First-principles data

tetragonal YbAg₂Si₂(100) surface (I4/mmm, tetragonal), 8.3 Å thick layer by PET-OMat-S (machine-learned potential) => surface energy 1.20 J/m2
tetragonal Tl₂WBr₆(101) surface (I4/m, tetragonal), 5.9 Å thick layer by BEEF-vdW => work function 4.81 eV
trigonal Ca₂SnTe₃ (P3̄m1, trigonal) by DFT (LDA) (remark: doubtful: it includes the strain energy of another functional's geometry) => energy of formation -1.18 eV/atom
cubic Cd₃HgS₄ (P4̄3m, cubic) by DFT-r2SCAN => lattice constant a 5.897 Å
tetragonal Y₅Bi₄Te (I4/m, tetragonal) by DFT-PBEsol (remark: doubtful) => density of states within about 0.4 eV of the Fermi level 0.307 states/eV per atom
monoclinic Tl₃In₂I₅(110) surface (C2/m, monoclinic), 9.2 Å thick layer by DFT-r2SCAN => ionization energy 5.30 eV
BaHfSe3 (Cmcm), (001) surface, 7.8 Å film by DFT-HSE06 => mean distance to the nearest neighbour 2.713 Å, distance between the film's outermost nuclei 6.012 Å, shortest distance between two atoms 2.541 Å
trigonal ScPdGe (P31m, trigonal) by OFR2 => density of states within about 0.4 eV of the Fermi level 0.535 states/eV per atom
monoclinic SrMg₂Ag₉ (C2/m, monoclinic), In at the Ag position (site 1 of 3), 1/27 substitution by r²SCAN+D3(BJ) => density of states within about 0.4 eV of the Fermi level 0.340 states/eV per atom
monoclinic HfVO₄(001) surface (P2₁/c, monoclinic), 14.6 Å thick layer by DFT-PBEsol => density of states within about 0.2 eV of the Fermi level 0.376 states/eV per atom, spin polarisation near the Fermi level 99.99 %, largest spin moment on one atom 1.183 μB
SrMgRh4 (F-43m) by OFR2 => density of states within about 0.4 eV of the Fermi level 1.121 states/eV per atom
LiYF4 (I41/a), (101) surface, 9.3 Å film by SevenNet-l3i5 (machine-learned potential) (remark: doubtful: the cell's symmetry or starting geometry may have kept it from a lower structure) => surface energy 0.92 J/m2
tetragonal NbW₂Mo₄(110) surface (I4mm, tetragonal), 11.1 Å thick layer by DFT-r2SCAN => work function 4.54 eV
Sc4S3 (Cmmm), Se substituting for S (site 1 of 2), 1 in 12 by PET-OMAD-S (machine-learned potential) => substitution energy 0.79 eV
BaZnSe2 (P42/m), (101) surface, 4.3 Å film by DFT-HSE06 => electron affinity 2.63 eV
TiPt8 (I4/mmm), Li substituting for Pt (next to 11 Pt and 1 Ti), 12.5% Li by optB88-vdW => density of states within about 0.4 eV of the Fermi level 0.703 states/eV per atom
rhombohedral Ta₄Mo₃ (R3m, rhombohedral), Nb at the Mo position (next to 1 Mo and 7 Ta), 1/12 substitution by r²SCAN+SOC => density of states within about 0.4 eV of the Fermi level 0.866 states/eV per atom
orthorhombic Ti₈SiGeC₄S₂ (Imm2, orthorhombic) by SevenNet-l3i5 (machine-learned potential) => volume 12.8 Å³/atom
monoclinic Rb₂Na₃Br₅ (C2/m, monoclinic), neutral Br vacancy (next to 4 Na), 30-atom supercell, referenced to the pure elements by r²SCAN+rVV10 (remark: doubtful: it includes the strain energy of another functional's geometry) => defect formation energy 4.55 eV
orthorhombic ZrPtSi₂ (Cmcm, orthorhombic) by r²SCAN+SOC => density of states within about 0.2 eV of the Fermi level 0.173 states/eV per atom
triclinic Ir₃Zn₇ (P1̄, triclinic), Ni at the Zn position (site 4 of 4), 1/21 substitution by r²SCAN+rVV10 => substitution energy -0.01 eV
monoclinic Ba₄SbS₂ (P2₁/m, monoclinic), neutral Sb-on-S antisite, 28-atom supercell, referenced to the pure elements by DFT (LDA) (remark: doubtful: it includes the strain energy of another functional's geometry) => defect formation energy 1.74 eV
Cs3F2Cl (P-3m1), (11-20) surface, 11.0 Å film by DFT-HSE06 => electron affinity 0.83 eV
orthorhombic Co₄AsSb₃ (Pmm2, orthorhombic) by DFT-HSE06 => density of states within about 0.4 eV of the Fermi level 0.462 states/eV per atom